First-principles data

With GFN1-xTB (tight binding), we obtain for a neutral Ge vacancy (site 7 of 7) in Ge7C in Imm2 (32-atom cell) a calculated gap between filled and empty levels of 0.000 eV.
Calculations on a neutral F vacancy defect in SrSnF₆ in R-3 (32-atom cell) with r²SCAN yield a largest shift of a host atom of 0.335 Å.
Calculations on Mg₂Zn₃SSe₄ in P1 with HSE yield a calculated band gap of 3.08 eV.
With r²SCAN, we obtain for Re incorporated on the Ta sublattice in Ba₂LaTaO₆ in R-3 (1 in 4) (remark: doubtful) a largest spin moment on one atom of 1.079 μB.
With GGA-PBEsol, we obtain for the (0001) surface of Ag2Cu5 in R-3m (14.8 Å film) a calculated band gap of 0.00 eV.
With HSE06+D3(BJ), we obtain for Y incorporated on the Ba sublattice in BaH₅O₃Cl in P4/nmm (1 in 4) (remark: doubtful: it includes the strain energy of another functional's geometry) a substitution energy of 2.90 eV.
Calculations on the ZrNb₂VN₄(100) surface in Imm2 (4.5 Å film) with GGA-PBEsol yield a density of states within about 0.2 eV of the Fermi level of 0.782 states/eV per atom.
With r²SCAN, we obtain for the Ti₃WIr₂(101) surface in P4/mmm (8.8 Å film) a density of states within about 0.2 eV of the Fermi level of 0.882 states/eV per atom.
Calculations on a neutral Si vacancy defect in Ge₅Si₂C in Cmm2 (32-atom cell, from the pure elements) with GGA-PBEsol yield a formation energy of 1.58 eV.
With HSE12, we obtain for the potassium chromium disulfide(10-10) surface in P-3m1 (9.3 Å film) a largest spin moment on one atom of 3.133 μB.
Calculations on a neutral Zn-on-Pt antisite defect in HfPtNiZn in F-43m (32-atom cell, from the pure elements) with r²SCAN+SOC yield a formation energy of 1.64 eV.
Calculations on Ni incorporated on the Al sublattice in Y₃ZnAl₂ in P4/mmm (1 in 8) with BEEF-vdW yield a substitution energy of 0.38 eV.
With r²SCAN+D3(BJ)-ATM, we obtain for a neutral O vacancy in AsOF in Pna21 (24-atom cell, from the pure elements) (remark: doubtful: it includes the strain energy of another functional's geometry) a formation energy of 3.24 eV.
With GGA-PBEsol, we obtain for the Fe₄CoPt₃(100) surface in I4/mmm (7.5 Å film) a density of states within about 0.2 eV of the Fermi level of 1.001 states/eV per atom, a spin polarisation near the Fermi level of -55.12 % and a largest spin moment on one atom of 3.079 μB.
With HSEsol, we obtain for Fe5Co3PtNi in P4mm a density of states within about 0.2 eV of the Fermi level of 0.221 states/eV per atom, a spin polarisation near the Fermi level of -5.99 % and a largest spin moment on one atom of 3.460 μB.
With LDA, we obtain for a neutral Se-on-Pb antisite (site 2 of 2) in MgPb2Sn2Se5 in Imm2 (30-atom cell, from the pure elements) (remark: doubtful: it includes the strain energy of another functional's geometry) a formation energy of 1.94 eV.
Calculations on a neutral Mo-on-I antisite defect (site 2 of 4) in molybdenum(III) iodide in Pmmn (32-atom cell, Mo-rich) with HSE (remark: doubtful: it includes the strain energy of another functional's geometry) yield a formation energy of 3.90 eV.
With PBEsol+D3(BJ), we obtain for H incorporated on the O sublattice (site 4 of 4) in Al₂SiO₅ in Pnnm (1 in 20) a net spin moment of the cell of 0.999 μB and a largest spin moment on one atom of 0.100 μB.
Calculations on Mg₂AgInS₄ in Cm with r²SCAN yield a mean electron effective mass of 0.23 electron masses.
Calculations on the BaSrMgAs₂(110) surface in Cmc2₁ (13.1 Å film) with HISS+SOC yield a calculated band gap of 1.50 eV.
Calculations on Li incorporated on the Mg sublattice (12-fold site) in Mg₂Rh in P-62m (1 in 18) with HSE yield a substitution energy of 0.43 eV.
Calculations on AlGa₃Sb₄O₁₆ in C2 with SevenNet-l3i5 (machine-learned potential) yield a formation energy of -1.68 eV per atom.
With revTPSS, we obtain for TiSiO4 in Pmmm (remark: doubtful) a mean electron effective mass of 1.09 electron masses.
Calculations on Cu₃Sn in I4/mmm with GGA-PBEsol yield a formation energy of 0.02 eV per atom. In the lab, Cu3Sn (ε) shows a formation enthalpy of -33 kJ/mol, or -0.085 eV/atom (298 K).